Crystal, Space group, System, experimental value, Functional, Remark, Result
SrSiN2, I-42d, -, -, HSE, without LO-TO splitting, highest optical phonon frequency at Γ 955 cm^-1
Zn2OS, Pmmn, -, -, r²SCAN, -, direction-averaged hole mass m_h (harmonic mean) 0.593 m₀; highest phonon frequency at q = 0 for the cell used in the calculation 532.0 cm^-1
Ir2Ni, P-3m1, lattice fixed to that of RuIr2, -, r²SCAN, -, net magnetization 0.27 μB/atom
Cs2SbOF5, I4mm, -, -, GGA-PBEsol, -, conduction-band effective mass 0.81 m₀
Hf4S7Te, Pm, -, -, r2SCAN+D3(BJ), -, unit-cell parameter a 6.347 Å; cell length b 3.667 Å; lattice parameter c 12.19 Å; ρ 6.236 g/cc; average nearest-neighbor distance ⟨d_NN⟩ 2.564 Å; conventional unit-cell parameter β 90.15 degrees
Cu2HfLa, P4/mmm, -, -, HISS, -, lowest q = 0 optical phonon frequency ν_opt (minus sign if imaginary) 65.89 cm^-1
Ni5Co, P4/mmm, +1.6% [110] uniaxial strain, -, MACE-MPA-0 (machine-learned potential), -, "E_strained − E_unstrained 1.452 meV atom⁻¹; σ (uniaxial, tension positive) 2.702 GPa"
Zn3PdPt2Zr3, P-62m, -, -, GGA-PBEsol, -, volume 16.9 A^3/atom
AlAs, -, +0.75% (001) biaxial strain, -, DFT-LDA, -, E_strained − E_unstrained 0.867 meV atom⁻¹; direction-averaged in-plane stress σ_ip (positive for tension) 0.820 GPa
Sn2Hf2SeS, P4mm, -, -, r²SCAN, -, volume 21.0 A^3/atom
Al5N2P3, R3m, -, -, r²SCAN, -, ρ 2.628 g/cc; average nearest-neighbor distance ⟨d_NN⟩ 2.100 Å; unit-cell parameter a 3.557 Å; mean distance between the Al site and its first-shell neighbors 2.184 Å
Zn4CdMgS6, Pmm2, -, -, r²SCAN, without LO-TO splitting, highest optical phonon frequency at Γ 408 cm^-1
ZnAgSc2, P4/mmm, -, -, HSEsol, -, density of states N(E) averaged over approximately E_F ± 0.2 eV 0.564 states/eV per atom; mean carrier speed at the Fermi energy 4.329 10⁵ m/s
AlGaIn3P5, R3m, -, -, r²SCAN, -, lowest q = 0 optical phonon frequency ν_opt (minus sign if imaginary) 44.48 cm^-1
SiGe, Pmma, "(010) in-plane biaxial strain of +4.5%, no out-of-plane cell relaxation", "Si0.5Ge0.5 (alloy, amorphous): optical gap 1.43 eV (film, hydrogenated a-Si,Ge:H, about 50 at.% Ge, magnetron sputtered, Tauc plot)", r²SCAN, -, computed energy gap 0.00 eV
GaCoNi2, F-43m, -, -, GGA-PBEsol, without LO-TO splitting, highest optical phonon frequency at Γ 265 cm^-1
V4InGa, C2/m, -, -, HSE, -, lowest q = 0 optical phonon frequency ν_opt (minus sign if imaginary) 132.0 cm^-1
RhIrFeW, I-4m2, -, -, r²SCAN, -, volume 13.9 A^3/atom
In2MgSe2Te2, C2, -, -, DFT-LDA, -, conduction-band effective mass 0.13 m₀
Ag2BaGeSSe3, P1, -2% [100] uniaxial strain, -, HSE, -, computed energy gap 1.21 eV
InGa2P2Sb, Cm, -, -, LAK, -, "computed direct gap E_g,dir 1.177 eV"
AuPdSc2, P4/mmm, -, -, GGA-PBEsol, -, density of states N(E) averaged over approximately E_F ± 0.2 eV 0.800 states/eV per atom; mean carrier speed at the Fermi energy 4.923 10⁵ m/s; orientationally averaged unscreened plasma frequency 5.978 eV; basal-plane Drude plasma energy ħω_p 5.904 eV; c-axis Drude plasma frequency 6.122 eV; direction-averaged ρλ 8.402 10⁻¹⁶ Ω m²
Zn2PbO4, Fd-3m, -, -, r²SCAN, without LO-TO splitting, highest optical phonon frequency at Γ 623 cm^-1
MgLi2Br4, Cmmm, strained +0.75% in shear between [100] and [001], -, MACE-MPA-0 (machine-learned potential), -, lowest q = 0 optical phonon frequency ν_opt (minus sign if imaginary) 58.84 cm^-1
Cu2AuIr, R3m, -, -, PET-OMat-S (machine-learned potential), -, lowest q = 0 optical phonon frequency ν_opt (minus sign if imaginary) 51.85 cm^-1
TaGeAs, I4mm, -, -, PET-OMat-S (machine-learned potential), -, volume 16.7 A^3/atom
LaAuO, P4/nmm, -, -, HISS, -, C13 56.18 GPa; C33 113.0 GPa; C44 10.64 GPa; VRH Poisson's ratio 0.361; longitudinal sound velocity v_l (polycrystalline) 3.413 km s⁻¹; S-wave velocity of the polycrystalline material 1.591 km s⁻¹
ZnCN2, R-3m, -, -, r²SCAN, -, unit-cell parameter a 3.240 Å; lattice parameter c 14.03 Å; ρ 4.118 g/cc; average nearest-neighbor distance ⟨d_NN⟩ 1.465 Å; average bond length from Zn to its 6 closest atoms 2.175 Å
Nb5Ge, Cmmm, -, -, GGA-PBEsol, -, S-wave velocity of the polycrystalline material 2.040 km s⁻¹; Debye temperature from elastic constants 267.6 K
Ga3Ba2Si, P6/mmm, -, -, HSE, -, density of states N(E) averaged over approximately E_F ± 0.4 eV 0.363 states/eV per atom; highest phonon frequency at q = 0 for the cell used in the calculation 319.9 cm^-1; ΔE_mix vs. P-3m1 BaSi2 and P-3m1 BaGa2 -44.45 meV atom⁻¹
Zn3MgSe3Te, P3m1, -, -, HSE, -, lowest q = 0 optical phonon frequency ν_opt (minus sign if imaginary) 40.39 cm^-1
PbSe2, Pa-3, +1.2% (111) biaxial strain, -, HSE, -, "computed direct gap E_g,dir 1.227 eV; E_strained − E_unstrained 0.936 meV atom⁻¹; direction-averaged in-plane stress σ_ip (positive for tension) 0.400 GPa"